DFT results

tetragonal AgInS2 (P-4m2)
functional: r²SCAN
net magnetization: 0.00 μB per atom

Zn3AsI3 (Cmc21)
functional: r²SCAN
net magnetization: 0.00 μB per atom

Y2NiBr (Pnma)
functional: r²SCAN+rVV10
net magnetization: 0.10 μB per atom

TlPbPO4 (Pnma)
functional: vdW-DF3-opt2
net magnetization: 0.00 μB per atom